Simulation summary

SrSc2ZrO6 in P-3m1; DFT (LDA); lowest zone-centre optic mode frequency (negative when imaginary) 64.45 cm⁻¹